When one HF molecule in SiO$_2$ in non-crystalline form (lowest-energy solute site in one amorphous cell, centred 2.63 Å from the nearest atom of the solute-free host, minimum solute–host separation r(H–O) = 1.73 Å) is calculated with r²SCAN on r²SCAN+rVV10 geometries (remark: not checked against measurements; a learned potential made the glass), the ΔE$_{sol}$ (free gas → dissolved state, negative if exothermic) is -0.34 eV.
When the bound H–vacancy pair, with the vacancy on the N site, in tantalum heminitride (Ta$_2$N) (P$\bar{3}$1m, No. 162) (energetically preferred N site, H adjacent to 6 Ta, includes forming the vacancy, H$_2$ gas as the hydrogen source, removed atom going to pure nitrogen) is calculated with r2SCAN (remark: not checked against measurements), the heat of solution without zero-point correction is 2.95 eV and the ZPE-corrected solution energy is 2.96 eV.
We ran r²SCAN on r²SCAN+rVV10 geometries on one H2 molecule in Si$_3$N$_4$ in non-crystalline form (lowest-energy solute site in one amorphous cell, centred 2.47 Å from the nearest atom of the solute-free host, minimum solute–host separation r(H–Si) = 2.44 Å) (remark: not checked against measurements; a learned potential made the glass; for the intact gas, which may also react with the glass) and found that its ΔE$_{sol}$ (free gas → dissolved state, negative if exothermic) is 0.12 eV.
We ran optB86b-vdW on r²SCAN geometries on a Ti$_{\mathrm{Ni}}$ center in nickel monoaluminide (NiAl) (Pm$\bar{3}$m, No. 221) (remark: not checked against measurements) and found that its dissolution energy of Ti with elemental bulk Ti and Ni as reference states is 1.88 eV.
We ran PBEsol on r²SCAN geometries on a Mn$_{\mathrm{Ni}}$ center in nickel monosilicide (NiSi) (Pnma, No. 62) (rich limits from the elemental reference phases or the onset of spontaneous vacancy formation, neglecting secondary compound phases) (remark: not checked against measurements) and found that its defect formation energy of dissolved Mn, Ni-rich chemical potentials, bulk Mn reference is 0.50 eV and its defect formation energy of dissolved Mn, Si-rich chemical potentials, bulk Mn reference is -0.68 eV.
We ran PBEsol on r²SCAN geometries on an Al$_{\mathrm{Mo}}$ center in molybdenum mononitride (MoN) (Pnma, No. 62) (remark: not checked against measurements; the perfect host can distort, which makes this less sure) and found that its dissolution energy of Al with elemental bulk Al and Mo as reference states is -0.26 eV.
When the bound H–vacancy pair, with the vacancy on the Cu site, in copper dialuminide (CuAl$_2$) (I4/mcm, No. 140) (Cu vacancy creation plus H insertion beside 2 Al, chemical potentials set by H$_2$ gas and pure copper) is calculated with r2SCAN (remark: not checked against measurements; a site further from the vacancy may bind it more), the heat of solution without zero-point correction is 1.59 eV and the ZPE-corrected solution energy is 1.64 eV.
We ran HSE06 on r²SCAN geometries on an extra Sr atom in organosilicate glass (SiCOH) with one methyl group to each Si (charge +2, Fermi level at mid-gap, mean over cells' lowest sites) (remark: not checked against measurements; the glass is a bond-switching model) and found that its solution energy relative to a free Sr atom is -2.64 eV.